compound  symmetry  functional  wavenumber of the lowest-lying optical phonon at the Brillouin zone centre (negative if imaginary) [cm-1]
Zr₂PtNiGe₂  P-4m2, tetragonal  SevenNet-l3i5+D3(BJ) (machine-learned potential)  99.77
Ce₂BaSnO₆  R3, rhombohedral  MACE-MPA-0+D3(BJ) (machine-learned potential)  -61.63